We ran WC on the calcium indium telluride CaIn2Te4 [#97] (-4.5% biaxial strain in the (001) plane, other dimensions held) and found that its theoretical band gap is 0.58 eV.